Computed values

According to one-shot HSE06 on r2SCAN+rVV10 orbitals and geometries, a free-standing (100) slab of tetragonal (P42/nmc) ZrO₂ with 8 cation layers (indexed with a = 3.6 Å, b = 3.6 Å, c = 5.2 Å, 2 × (O → 2 F) per 37 Å² surface cell on each side) (remark: not checked against measurements) has an E_surf (mean of both faces, relative to the crystal and free HF and H2O at 0 K) of -0.48 J/m2, a total energy referenced to the monoclinic (P21/c) bulk crystal and isolated HF and H₂O at T = 0 K of -44.5 meV per cation and a bulk energy of the parent phase with respect to monoclinic P21/c bulk of 96.6 meV per cation.

At the one-shot HSE06 on r2SCAN+rVV10 orbitals and geometries level, a free-standing (1̄01) slab of monoclinic (P21/c) Hf₀.₅Zr₀.₅O₂ with 8 cation layers (1 HCl adsorbed on each side of the slab per 35 Å² cell, alternating Hf and Zr cation planes) (remark: not checked against measurements) shows an E_surf (mean of both faces, relative to the crystal and free HCl at 0 K) of 0.38 J/m2, an energy with respect to the bulk monoclinic (P21/c) phase and isolated HCl at 0 K of 105.0 meV per cation and an integral adsorption energy per HCl, starting from the uncovered film (negative for exothermic uptake) of -2.253 eV.

At the one-shot HSE06 on r2SCAN+rVV10 orbitals and geometries level, an unsupported (010) thin film of polar orthorhombic HfO₂ (space group Pmn21) with a thickness of 5 metal-atom layers (orientation given in the axes of a 3.4 × 5.1 × 3.8 Å cell, both faces clean) (remark: not checked against measurements) shows an E_surf (mean of both faces) of 1.42 J/m2, an E − E(bulk monoclinic P21/c) of 593.5 meV per cation and a bulk energy of the parent phase with respect to monoclinic P21/c bulk of 136.2 meV per cation.